Simulation summary

Formula, Symmetry, Method, Remark, Hole mass (harmonic mean over directions) [m_e]
K₃Nb₂S₁₁, "C2/c, no. 15", HSE06, doubtful, 7.058